DFT results

Task: estimate the TASK result for N on O's site with added H near the interface of amorphous SiO2 on amorphous InGaZnO4 (model 2) (at a depth of 6.4 Å in amorphous InGaZnO4 from interface 1) (remark: one site in one model; shallow levels aren't counted; includes a wider rearrangement of the stack; its depth differs with its charge).
Answer: stable charge with the Fermi level at the VBM of amorphous InGaZnO4 5 e and stable charge with the Fermi level at the CBM of amorphous InGaZnO4 0.00 e

Task: estimate the r2SCAN+rVV10 result for a 5-layer stack of InSe in AbbA BccB AbbA CaaC AbbA stacking (anion positions in capital letters, lowest atomic plane first) (remark: not checked against measurements).
Answer: interlayer binding energy (per interface) 14.89 meV/Å², electrostatic potential step (vacuum above minus below) -0.5 mV and out-of-plane 2D polarization (positive upward) -0.004 pC/m

Task: estimate the DFT-HSE06 result for substitutional N on an O site with added H near the amorphous Al2O3/amorphous InGa3Zn2O8 interface (at a depth of 0.2 Å in amorphous InGa3Zn2O8 from interface 1) (remark: one site in one model; a metastable level; the glass itself may hold the carrier; the passivant doesn't stay bonded at the defect; a nearby site is lower; a lower state of another sort isn't counted; includes a wider rearrangement of the stack; its depth differs with its charge; this method missed its lab check).
Answer: transition level above valence band of amorphous InGa3Zn2O8 (+3/+2) 2.27 eV

Q: What does HISS + transition-state theory with r2SCAN prefactors give for interstitial H in amorphous InGaZnO4 (cooling rate of 3 × 10¹² K/s) (structure 2, 168 atoms per cell) (remark: a learned potential made the glass; the activation energy is too high, to judge by measurements)?
A: The log10 of the defect's diffusivity in cm²/s (charge +1, at 100 °C) is -19.6, the log10 of the defect's diffusivity in cm²/s (charge +1, at 200 °C) is -15.6, the log10 of the defect's diffusivity in cm²/s (charge +1, at 300 °C) is -13.1 and the log10 of the defect's diffusivity in cm²/s (charge +1, at 400 °C) is -11.3.

Task: estimate the DFT-r2SCAN result for the recoil ejection of SiF3 from the surface of Si(100)-(2×1), with one H on each dimer atom, then modified (added HF: 5.1 per nm²) (kick along the outward normal to the group SiF3 as a whole, which has 1 Si-Si bond to the surface and whose Si lies 1.48 Å below the highest atom, 1.18 nm² cell at 0 K) (remark: Bader's method divides the host's own bonds unreliably).
Answer: Bader charge of the kicked Si (before the kick) 2.12 e and mean Bader charge of the Si bonded to it (before the kick) 0.81 e

Q: What does DFT-HSE06 give for Be on C's site next to O on C's site in C [Fd-3m] (charge -1, spin 1/2, about Cs symmetry, nucleus: Be with 1 O at 1.62 Å and 3 C at 1.64 to 1.65 Å, part of the defect, 2.75 Å from the atom with the most spin)?
A: The isotropic ⁹Be hyperfine coupling a is -0.16 MHz, the axial ⁹Be hyperfine coupling b (A∥ = a + 2b) is -0.53 MHz, the quadrupole coupling eQVzz/h of ⁹Be is 1.74 MHz, the field-gradient asymmetry η is 0.05 and the net spin on the atom (in its Voronoi cell) is 0.002 electrons.

Task: estimate the LAK on r2SCAN geometries result for an In atom (bonded to 6 O at 2.06 to 2.44 Å) in amorphous InGaZnO_x (In/Ga/Zn molar ratio 4/1/1) (undefected host, quenched structure no. 7) (remark: such values missed their lab check, which had only other elements; a learned potential made the glass; the sign means little, as η is near 1).
Answer: quadrupole coupling C_Q of ¹¹⁵In 169 MHz

Task: estimate the DFT-HSE06 result for a Ga dangling bond (backed by two As and one O) with Si in place of the Ga near the interface of Al2O3 on Ga-terminated GaAs(001) (interface 1 (cation-terminated upper (001) face of GaAs under Al2O3), 0.7 Å into GaAs) (remark: one site in one model; the defect moves or rebonds away from this site).
Answer: net spin moment (charge state +2) 0.00 μB, length of the Si atom's shortest bond, to O (charge state +2) 1.585 Å and intrinsic atomic orbital (IAO) charge of the Si atom (charge state +2) 0.96 e

Q: What does HSE06 ΔSCF on r2SCAN+rVV10 geometries give for a surface O atom (bonded to 3 Zn, and to Zn of the adsorbate; level with the adsorbate-free surface's top heavy atom) beside the adsorbed product of the step ZnEt2 → ZnEt* + Et* on clean (10-10) surface of wurtzite ZnO (adsorbed at an areal density of 0.75/nm²) (remark: its lab check passed, but had no case like this; the product may have lower forms)?
A: The core-level O 1s binding energy (from the vacuum level of the adsorbate-free surface, calibrated to one measured line) is 535.33 eV and the core-level O 1s binding-energy shift (relative to the substrate's own line) is -0.05 eV.

Task: estimate the DFT-r2SCAN result for an O atom (neighbours Zn at 1.89 Å (which has 4 O), In at 2.04 Å (4 O), In at 2.20 Å (6 O)) in amorphous In-Ga-Zn oxide (In:Ga:Zn = 2:3:1) (defect-free, quenched sample 3) (remark: not checked against measurements; a learned potential made the glass).
Answer: initial-state O 1s binding-energy shift (relative to its element's mean in the defect-free film) -0.56 eV

Q: What does RPBE//rev-vdW-DF2 give for Al(N(CH3)2)(iPr-amd) adsorbed on Al/Cu-terminated η2-CuAl(001) (axes b < c < a) (iPr-amd: N,N'-diisopropylacetamidinate) (remark: the same calculation in rev-vdW-DF2 missed its lab check)?
A: The formation energy (against Al(s), CH4(g), NH3(g) and H2(g)) is 9.32 eV.

Q: What does PW6B95-D3(BJ)//ωB97X-D3(BJ) give for the gas-phase silylation Sn(N(CH3)2)4 + Si2H6 → Sn(N(CH3)2)3(SiH3) + SiH3N(CH3)2 (remark: not checked against measurements)?
A: The activation enthalpy at 298 K (from separated reactants, singlet path) is 61.2 kJ/mol.

Q: What does PBE0-D3(BJ)/SMD//B3LYP-D4 give for Si(OH)2F–OSiH3 + H2O (aqueous Si–O cleavage, SiO2 cluster model) (6 additional explicit water molecules, pure water, associative mechanism) (remark: this method missed its lab check; in ωB97M-V/SMD it lies below a neighboring minimum, so is no barrier from that side)?
A: The Gibbs energy of the second transition state relative to the separated reactants (H transfer, 25 °C) is 34.1 kJ/mol, the Gibbs energy of the third transition state relative to the separated reactants (H transfer, 25 °C) is 41.8 kJ/mol and the Gibbs energy of the fourth transition state relative to the separated reactants (Si-O breaks, 25 °C) is 48.2 kJ/mol.

Task: estimate the ωB97X-D3(BJ) result for the reactant-side complex (gas-phase ligand exchange, Nb(CH3)3Cl2 + BH3 → NbH(CH3)2Cl2 + BH2CH3) (in the singlet electronic state).
Answer: Nb-C distance (bond that the reaction breaks) 2.16 Å, Nb-C Mayer bond order (bond that the reaction breaks) 1.17, B-H distance (bond that the reaction breaks) 1.26 Å, B-H Mayer bond order (bond that the reaction breaks) 0.68, Nb-H distance (bond that the reaction forms) 2.01 Å and Nb-H Mayer bond order (bond that the reaction forms) 0.27

Task: estimate the DFT-r2SCAN result for migration of the complex of substitutional Cl and a vacancy on Rh sites along the Σ3 (111) symmetric tilt grain boundary about [1-10] in CsCl-structured RhAl (remark: not checked against measurements; a path might leave an antisite behind).
Answer: migration barrier (along [1-10]) 1.91 eV, migration barrier (along [11-2]) 1.91 eV, migration barrier in the easiest direction minus the bulk's -1.91 eV and migration barrier in the easiest direction minus the bulk's, plus the segregation energy -3.40 eV

Task: estimate the RPBE ΔSCF on r2SCAN+rVV10 geometries result for an N atom (bonded to 3 C, and to Ta of the surface) of intact adsorbed NMe3 on bare cubic TaN(100), distorted (coverage 0.65 per nm²) (remark: its lab check passed, but had no case like this; the thin slab distorts; the surface is metastable, as it has a lower form; the slab is probably too thin, so it may be 0.4 eV off; the hole is probably overscreened in this small cell).
Answer: core-level N 1s binding energy (from the Fermi level, calibrated to one measured line) 401.47 eV and core-level N 1s binding-energy shift (relative to the substrate's own line) 3.02 eV

Task: estimate the DFT-HSE06 result for a complex of a substitutional S impurity at the P site and a substitutional O impurity at the P site in cubic InP [F-43m] (charge +1, spin 1/2, about Cs symmetry, nucleus: S with 4 In at 2.63 to 2.72 Å, part of the defect, 2.72 Å from the atom with the most spin) (remark: this charge is never the stable one; the isotropic part lacks core polarization).
Answer: principal ³³S hyperfine value (smallest in size) 16.5 MHz, principal ³³S hyperfine value (middle in size) 16.7 MHz and principal ³³S hyperfine value (largest in size) 22.5 MHz

Q: What does r2SCAN+rVV10 give for the reaction Sn* + 4 F* + 2 CO(g) → Sn vacancy + SnF4(CO)2(g) at a top Sn atom (originally bonded to 6 F) on SnF4(001) surface (1.65 nm^2 surface supercell) (remark: not checked against measurements)?
A: The overall reaction energy per atom removed is 3.94 eV.

Q: What does r2SCAN+rVV10 give for the band of the symmetric Al-C stretch of CH3 bonded to Al (the lower in wavenumber of 2 such; one mode per cell) at the reacting site after the step O-SiMe3* + Al2Me6 → O-Al2Me5* + SiMe4 (earlier: SiMe3(NMe2) binds at O-H and loses NMe2 as HNMe2) on low-cristobalite SiO2(101) (single-silanol coverage: 4.9 nm⁻²) (supercell cross-section 1.6 nm²) (remark: the product may have lower forms)?
A: The mean length of the stretching bonds is 1.959 Å and the Cartesian force constant between the bond's two atoms (along the bond) is 12.0 eV/Å².

Q: What does DFT-r2SCAN give for the bound Br–vacancy pair, with the vacancy on the Si site, in RhSi [Pnma] (6 Rh and 4 Si around Br, counting Si vacancy formation relative to pure Si, Br supplied by HBr with loss of H2) (remark: not checked against measurements)?
A: The solution energy (without zero-point energy) is 3.90 eV and the solution energy (with zero-point energy) is 3.90 eV.

Q: What does BEEF-vdW on rev-vdW-DF2 geometries give for an ordered monolayer of the phosphonic acid C8H19O3P (R-PO(OH)2 → RPO3H* + ½ H2, R = octyl) on bare Ru(10-10) substrate (grafting density 3.49 molecules/nm², 2 per simulation cell) (remark: not checked against measurements)?
A: The reaction energy per molecule (from the uncoated surface and the gas, negative if favourable) is -2.34 eV and the work function of the uncoated surface is 4.95 eV.

Q: What does DD-r2SCAN + one-dimensional multiphonon theory with HSE06 coupling give for a substitutional S impurity at the N site in wurtzite AlN (M_tot = 0 μ_B at q = +1, M_tot = 1 μ_B at q = 0) (remark: from an extrapolated curve; other routes probably dominate; near or past the s-wave limit, so it only shows fast capture; such values missed their lab check badly, and real capture can be far faster)?
A: The direct multiphonon capture cross-section at 300 K (electron capture at charge +1) is 6e-13 cm².

Task: estimate the RPBE on r2SCAN geometries result for a substitutional Si impurity at the Ti site in TiTaN2 [I41/amd] (alloy with an ordered atomic arrangement) (remark: not checked against measurements).
Answer: solution energy (against bulk Si and bulk Ti) 3.38 eV

Task: estimate the PBEsol on r2SCAN+rVV10 geometries result for a free-standing (101) film of 6 cation layers cut from tetragonal (P42/nmc) HfO2 (indexed on a 3.6 × 3.6 × 5.2 Å cell, with 2 H2O taken up on each face, doped with 2 N for O and 1 O vacancy per 45 Å² cell, dopants in the second cation layer at the face with the lower vacuum level before doping) (remark: not checked against measurements; includes the doped film's leaving its phase; sensitive to the arrangement of H).
Answer: change on doping in the vacuum-level step (face with the higher vacuum level before doping minus face with the lower vacuum level before doping) 0.16 eV

Q: What does DFT-r2SCAN give for Ga2O3 [R-3c] (corundum structure, uniaxial tension along [2-1-10], all other stress components relaxed)?
A: The lowest phonon frequency (over a small supercell's wavevectors without the translations, negative if imaginary, at 7.5% tensile strain) is 2.89 THz and the lowest phonon frequency (over a small supercell's wavevectors without the translations, negative if imaginary, at 10% tensile strain) is 2.23 THz.

Q: What does DFT-r2SCAN give for a complex of a native O interstitial and a native O interstitial in cubic In2O3 (charge -2, C1 symmetry, local vibrational mode: the highest of 5, mainly a stretch of O-O) (remark: its lab check passed, but had no case like this)?
A: The isotope shift of the harmonic wavenumber (¹⁸O in place of ¹⁶O at both of the defect's O) is -24.9 cm-1 and the isotope shift of the harmonic wavenumber (¹⁸O in place of ¹⁶O at an O 1.50 Å from the defect's O) is -24.8 cm-1.

Q: What does LAK on r2SCAN geometries give for an O atom (bonded to 1 In and 2 Zn; 2.48 Å from the defect) at an O vacancy (charge +2; the missing O was bonded to 2 In and 2 Zn; nearest metals Zn at 2.3 Å, In at 2.3 Å, In at 2.4 Å, Zn at 2.9 Å and Zn at 3.2 Å) in amorphous In-Ga-Zn oxide (In:Ga:Zn = 1:1:2) (remark: such values missed their lab check; a learned potential made the glass; includes a lasting rearrangement of the glass)?
A: The quadrupole coupling C_Q of ¹⁷O is -4.06 MHz.

Q: What does r2SCAN+rVV10 give for a single Fe adatom at a close-packed step on vicinal Rh(100) (remark: this method missed its lab check on barriers; the program warned about an electronic state; the slab's magnetism may be an artefact)?
A: The hopping barrier on the upper terrace is 0.958 eV, the hopping barrier along the step's foot is 0.666 eV, the barrier for descending the step by a hop, from its upper edge is 1.344 eV, the Ehrlich-Schwoebel barrier by a hop (descent saddle less terrace saddle) is 0.534 eV, the barrier for descending the step by exchange, from its upper edge is 1.071 eV and the Ehrlich-Schwoebel barrier by exchange (descent saddle less terrace saddle) is 0.260 eV.

Task: estimate the DFT-HSE06 result for an O vacancy with added H near the interface of Si4O5N2 on Si(001) (0.6 Å into the amorphous Si4O5N2 from interface 1) (remark: one site in one model).
Answer: net spin moment (charge state +1) 0.00 μB, length of the H atom's shortest bond, to Si (charge state +1) 1.476 Å and intrinsic atomic orbital (IAO) charge of the H atom (charge state +1) -0.20 e

Task: estimate the DFT-r2SCAN result for a substitutional Hg impurity at the Al site in alpha-Al2O3 [R-3c] (M_tot = 2 μ_B at q = +1, M_tot = 1 μ_B at q = 0) (remark: this method missed its lab check).
Answer: transition level above valence band (+1/0) 1.04 eV and transition level below conduction band (+1/0) 6.11 eV

Q: What does DFT-PBEsol give for diffusion of the pair of substitutional Mg and a vacancy on Si sites along the (114)[1-10] symmetric tilt grain boundary in C11b MoSi2 (remark: not checked against measurements)?
A: The migration barrier (along [1-10]) is 2.60 eV, the migration barrier (along [22-1]) is 4.85 eV and the migration barrier in the easiest direction minus the bulk's is 1.76 eV.

Q: What does transition-state theory on r2SCAN+rVV10 give for the reaction Si-O + H2S → Si-SH + H-O of one molecule with one Si-O bond in PSG with a 1:8 P:Si atomic ratio (modeled as Si32P4O74) (attack at the Si of one SiO4 unit, 1.62 Å bond taken as typical, leaving O shared by 2 Si with a bridging angle of 141°) (remark: not checked against measurements; the glass is a bond-switching model; other bonds change too; may be several orders of magnitude too high; no tunnelling or back reaction)?
A: The log10 of the rate constant in s⁻¹ (once the molecule is beside the bond, 25 °C) is -18.1 and the log10 of the rate per bond in s⁻¹ (in equilibrium with the gas at 1 bar, 25 °C) is -35.4.